crystal; space group; system; method; result
lanthanum nickel chloride LaNiCl; P3̄m1; -; r2SCAN+rVV10; magnetization M 0.00 μB per atom
keutschite (AgCu₂AsS₄); -; -; hybrid DFT (HSE06); formation energy from the elements -0.26 eV per atom
CuAu-ordered GaAlAs2; P-4m2; (112) surface; r2SCAN+rVV10; ionization potential 5.41 eV
ScAs₅O₁₄; Pnma; -; DFT (r2SCAN); "mass density 3.92 g/cm³; decomposition energy ΔEd (compound minus competing phases) 87 meV per atom; cohesive energy (E_coh) 4.41 eV per atom"
K₂SiAs₂; Ibam; -; r2SCAN+rVV10; "mass density 2.94 g/cm³; decomposition energy ΔEd (compound minus competing phases) -87 meV per atom; cohesive energy (E_coh) 3.14 eV per atom"
Mn₃Sn₂ intermetallic; Pnma; -; DFT (r2SCAN); formation energy from the elements -0.06 eV per atom
sinhalite (MgAlBO₄); -; -; DFT (r2SCAN); bulk modulus K 180 GPa
scandium nickel iridium silicide ScNiIrSi₃; I4/mmm; -; the bands' velocities (r2SCAN, with PBEsol's spin-orbit correction); plasma frequency (r2SCAN, with any SOC correction) 3.54 eV